Calculations on N-on-O substitutional defect near the amorphous Al2O3/amorphous InGa3Zn2O8 heterointerface (within non-crystalline InGa3Zn2O8, 0.2 Å from interface no. 1) with HSE06 (remark: one site in one model; the glass itself may hold the carrier; this method missed its lab check) yield a (0/-1) charge transition level above the a-InGa3Zn2O8 VBM of 2.44 eV.
Calculations on Ga on Hf's site near the interface of amorphous HfO2 on amorphous InGa3Zn2O8 (1.7 Å into the amorphous HfO2 from interface 1, at a site bonded to 5 O) with HISS (remark: one site in one model; the same calculation in HSE06 missed its lab check) yield a (0/-1) charge transition level above the a-InGa3Zn2O8 VBM of 1.60 eV.